First-principles data

HSE06 run on YAuCuSi2, (100)-oriented slab, around 10 Å in thickness finished: electronic density of states near the Fermi level (within about 0.2 eV) = 0.278 states/eV per atom
HSEsol run on In8P5Sb3 (space group P1), As substituting for Sb (site 1 of 3), 1 in 6 finished: theoretical occupied-unoccupied gap = 0.000 eV
r2SCAN run on Co3PtPd2 (space group P3m1), Zn substituting for Pd (site 1 of 2), 25% Zn finished: electronic density of states near the Fermi level (within about 0.4 eV) = 0.870 states/eV per atom, spin polarization around the Fermi energy = -62.34 %, total spin magnetic moment of the cell = 12.82 μ_B, maximum atom-resolved spin moment = 2.150 μ_B
r2SCAN run on VRhSb (space group F-43m), (110) surface, 4.2 Å film finished: electronic density of states near the Fermi level (within about 0.2 eV) = 0.918 states/eV per atom, spin polarization around the Fermi energy = 32.74 %, maximum atom-resolved spin moment = 1.766 μ_B
SOGGA run on copper disulfide (space group R-3m) (remark: doubtful: it includes the strain energy of another functional's geometry) finished: E_form = -0.1 eV per atom
HSE06 run on TaSn2 (space group P6222) finished: theoretical bandgap = 0.0 eV
LDA run on alpha-mercury sulfide, Si_Hg defect, on 1 of 12 sublattice sites finished: substitutional energy = 0.6 eV
OFR2 run on WAl5 (space group P6322), Mg_W defect, on 1 of 8 sublattice sites (remark: doubtful: it includes the strain energy of another functional's geometry) finished: substitutional energy = 2.1 eV